Computed values

Pb4SeTe3 (R-3m), -3% uniaxial strain along [11-20] by HSE06 => calculated Eg (direct) 1.085 eV
corundum-type indium(III) oxide by PBE => calculated density 6.952 g/cm^3, average nearest-neighbor distance 2.157 Å, lattice parameter along the a axis 5.579 Å, lattice parameter c 14.76 Å, smallest separation between any indium atom and another atom 2.157 Å; vs measured: density 7.3115 g/cm³ (α, corundum), a = 5.487, c = 14.51 Å (α, corundum)
hexagonal InAuLa (P-62m, hexagonal) by PET-MAD-S 1.6 (machine-learned potential) => formation enthalpy -0.86 eV per atom
rhombohedral ordered ZnS₀.₂Te₀.₈ (R3m, rhombohedral) by MACE-MPA-0 (machine-learned potential) (remark: without LO-TO splitting) => ω_max(Γ) 273 cm^-1
rhombohedral ordered Sc₀.₈In₀.₂N (R-3m, rhombohedral), biaxially strained by +2% in the (0001) plane, cell otherwise fixed by LDA => average nearest-neighbor distance 2.256 Å, shortest N–X distance (X in the first shell) 2.234 Å, maximum distance from N to its first-shell neighbors 2.312 Å
MnNi3 (Pm-3m), on the lattice of MnPt3 by PBE => total magnetic moment per atom 1.39 μB per atom; vs measured: unstrained MnNi3 (Cu3Au type, Pm-3m): saturation moment per atom 1.1 μB (0 K, ordered state)
tetragonal CdBaSb₂ (I4/mmm, tetragonal) by RPBE => mean atomic volume 34.3 A^3/atom
TaNbV3Mn (R3m), -2% biaxial strain in the (0001) plane by PBE => lattice parameter along the a axis 4.942 Å, lattice parameter c 12.24 Å, calculated density 9.265 g/cm^3, average nearest-neighbor distance 2.615 Å, shortest Nb–X distance (X in the first shell) 2.896 Å, maximum distance from Nb to its first-shell neighbors 3.089 Å
Ba2TiNbO6 (Fm-3m) by PBE => mean atomic volume 13.6 A^3/atom
delta-TiH2 (Fm-3m) by r²SCAN (remark: without LO-TO splitting) => ω_max(Γ) 1325 cm^-1
tetragonal Ni₂NbHf (P4/mmm, tetragonal) by PBEsol => mean atomic volume 14.7 A^3/atom
ReSSe (P63mc), at 2 GPa by LDA => average DOS within approximately ±0.2 eV of the Fermi level 0.722 states/eV per atom